Simulation summary

PET-MAD-S 1.6+D3(BJ) (machine-learned potential) predicts that Zn6Te5S (Cm) (-1% biaxial strain in the (001) plane) has an average volume per atom of 26.0 A^3/atom. r²SCAN+rVV10 gives HfZrTi2Ni4Ge4 (Pm, monoclinic) (remark: doubtful) a m_e* of 0.80 mₑ. PBEsol gives tetrapalladium sulfide (P-42_1c, tetragonal) (uniaxial strain ε = -1% along [110]) (remark: without LO-TO splitting) an ω_max(Γ) of 340 cm⁻¹. LDA predicts that intermetallic Mg2TiAl (F222, orthorhombic) has a DOS near E_F (about ±0.4 eV) of 1.179 states/eV per atom and a highest spin moment of any atom of 0.000 μ_B. PET-OMAD-S (machine-learned potential) predicts that the hafnium titanium aluminum carbide HfTi2AlC4 (Pmmm, orthorhombic) has an average volume per atom of 10.5 A^3/atom. optB86b-vdW predicts that nickel gallium sulfide (C2/m, monoclinic) (remark: doubtful: it includes the strain energy of another functional's geometry) has an E_f of -0.66 eV per atom. PBEsol gives the potassium sodium titanium telluride K2Na2TiTe4 (C222, orthorhombic) a min. optical phonon freq. at Γ (imag. as negative) of -25.52 cm⁻¹. PBEsol predicts that the aluminum indium phosphide Al2InP3 (P6_322, hexagonal) has a DOS near E_F (about ±0.4 eV) of 0.312 states/eV per atom.